First-principles data

Q: What does PBEsol on r2SCAN+rVV10 geometries give for a slab model of the orthorhombic Pca21 HfO2 (001) surface (free-standing, 6 cation layers) (polar axis c, 1×2 cell, with 2 × (OH⁻ added on the positive face and H⁺ added on the negative face), doped with 1 Zr for Hf per 52 Å² cell, dopants in the outermost cation layer at the polarization's positive face) (remark: the same calculation in r2SCAN+rVV10 missed its lab check)?
A: The segregation energy from the film's middle (negative if favorable) is -0.077 eV per Zr.